Task: estimate the r2SCAN+rVV10 result for a free-standing (001) film of 4 cation layers cut from α-PbO2-type (Pbcn) SnO2 (indexed on a 4.7 × 5.7 × 5.2 Å cell, bare) (remark: this method missed its lab check; it may have no barrier to the lower form; only metastable).
Answer: surface relaxation of the metal-layer spacing d_1,2 compared with the bulk crystal (first layer outermost, mean of both surfaces) -0.6 % and surface relaxation of the metal-layer spacing d_2,3 compared with the bulk crystal (first layer outermost, mean of both surfaces) 1.0 %